Calculated properties

* ZnWN2 [R3m], temperature: 300: Boltzmann equation in r²SCAN mean width of the phonons, as a share of their frequency, in r2SCAN at 300 K 1.4 %, share of the lattice thermal conductivity that is tunnelling between modes at 300 K by the Boltzmann equation in r2SCAN 1.07 %
* V2AgLuTe4 [P21/m], temperature: 300: Boltzmann equation in r²SCAN mean width of the phonons, as a share of their frequency, in r2SCAN at 300 K 4.4 %, share of the lattice thermal conductivity that is tunnelling between modes in r2SCAN at 300 K 17 %
* WURb2Sb2O12 [C2/m]: Boltzmann equation in r²SCAN mean width of the phonons, as a share of their frequency, in r2SCAN at 300 K 11.5 %
* RbGaSi7P2 [P21/m], temperature: 300: Boltzmann equation in r²SCAN mean width of the phonons, as a share of their frequency, in r2SCAN at 300 K 0.6 %, share of the lattice thermal conductivity that is tunnelling between modes at 300 K by the Boltzmann equation in r2SCAN 2.18 %
* Be9CuMn4LuAs10 [Cm], temperature: 300: Boltzmann equation in r²SCAN mean width of the phonons, as a share of their frequency, in r2SCAN at 300 K 2.4 %, share of the lattice thermal conductivity that is tunnelling between modes at 300 K by the Boltzmann equation in r2SCAN 19.69 %
* Al3Ga3Os4Ru5Si9 [P-1], temperature: 300: Boltzmann equation in r²SCAN mean width of the phonons, as a share of their frequency, in r2SCAN at 300 K 1.1 %, share of the lattice thermal conductivity that is tunnelling between modes at 300 K by the Boltzmann equation in r2SCAN 8.63 %
* W3Y2O12 [C2/c], temperature: 300: Boltzmann equation in r²SCAN mean width of the phonons, as a share of their frequency, in r2SCAN at 300 K 2.9 %, share of the lattice thermal conductivity that is tunnelling between modes at 300 K by the Boltzmann equation in r2SCAN 26.59 %
* Cs4Pt3S5 [R-3], temperature: 300: Boltzmann equation in r²SCAN mean width of the phonons, as a share of their frequency, in r2SCAN at 300 K 2.4 %, share of the lattice thermal conductivity that is tunnelling between modes in r2SCAN at 300 K 23 %
* IrOs3HoP12 [R-3], temperature: 300: Boltzmann equation in r²SCAN mean width of the phonons, as a share of their frequency, in r2SCAN at 300 K 2.3 %, share of the lattice thermal conductivity that is tunnelling between modes at 300 K by the Boltzmann equation in r2SCAN 5.69 %
* BiSb7O19 [Pc], temperature: 300: Boltzmann equation in r²SCAN mean width of the phonons, as a share of their frequency, in r2SCAN at 300 K 1.4 %, share of the lattice thermal conductivity that is tunnelling between modes at 300 K by the Boltzmann equation in r2SCAN 11.40 %
* Eu2SiO4 [P21/c], temperature: 300: Boltzmann equation in r²SCAN mean width of the phonons, as a share of their frequency, in r2SCAN at 300 K 3.4 %, share of the lattice thermal conductivity that is tunnelling between modes at 300 K by the Boltzmann equation in r2SCAN 18.00 %
* CuTaVO6 [P21/c], temperature: 300: Boltzmann equation in r²SCAN mean width of the phonons, as a share of their frequency, in r2SCAN at 300 K 1.9 %, share of the lattice thermal conductivity that is tunnelling between modes at 300 K by the Boltzmann equation in r2SCAN 11.46 %
* Cu10Mn3S8 [Cc], temperature: 300: Boltzmann equation in r²SCAN mean width of the phonons, as a share of their frequency, in r2SCAN at 300 K 5.7 %, share of the lattice thermal conductivity that is tunnelling between modes in r2SCAN at 300 K 30 %
* NdBiHf2O7 [Cc], temperature: 300: Boltzmann equation in r²SCAN mean width of the phonons, as a share of their frequency, in r2SCAN at 300 K 6.3 %, share of the lattice thermal conductivity that is tunnelling between modes in r2SCAN at 300 K 60 %
* ZrK4Te4 [P21/c], temperature: 300: Boltzmann equation in r²SCAN mean width of the phonons, as a share of their frequency, in r2SCAN at 300 K 12.4 %
* Cd3As2O8 [P21/c], temperature: 300: Boltzmann equation in r²SCAN mean width of the phonons, as a share of their frequency, in r2SCAN at 300 K 5.4 %, share of the lattice thermal conductivity that is tunnelling between modes in r2SCAN at 300 K 47 %